With r2SCAN, harmonic, we obtain for RbLa3O5 (R3m) a r2SCAN-calculated lowest optical vibrational frequency at Γ (minus sign for imaginary modes) of 48 1/cm, a r2SCAN wavenumber of the highest optical mode at Γ excluding the non-analytical term of 522 1/cm, a minimum r2SCAN phonon frequency at cell-doubling zone-boundary points (negative if imaginary) of 20 1/cm, a largest imaginary phonon frequency (r2SCAN, given as negative, 0 if none) of 0 1/cm, a maximum phonon wavenumber at the r2SCAN level of 581 1/cm and a mean vibrational frequency from the r²SCAN functional of 227 1/cm.
With PBEsol, at 300 K with vibrations, we obtain for RbKMgF4 (I4mm, #107) a mean atomic volume at T = 300 K from the PBEsol functional with lattice vibrations of 15.95 Å3/atom.
Calculations on BaAlSiH (P3m1) with HSE yield a calculated band gap E_g of 1.2 eV.
Calculations on YMn3CoB (P6/mmm, #191) with r²SCAN yield a mass per unit volume of 6.32 g/cm3, a cohesive energy per atom of 4.30 eV atom⁻¹ and an electronic density of states at the Fermi level N(E_F) of 0.61 per eV per atom.